First-principles data

Calculations on silver palladium chloride (Ag2PdCl6) [P-31m, no. 162] with DD-r2SCANH with spin-orbit coupling yield an Eg^dir − Eg (DD-r2SCANH) of 0.29 eV. Calculations on vacancy-ordered double perovskite Cs2SnCl6 [Fm-3m] with HSEsol yield an enthalpy of formation of -1.68 eV per atom.